First-principles data

RbDyS2 in R-3m, Zr_{Dy} defect
functional: HSE
remark: further charges may be stable; 4f levels left out
(+/0) thermodynamic transition level above the valence band edge: 2.69 eV
(+/0) thermodynamic transition level below the conduction band edge: 0.50 eV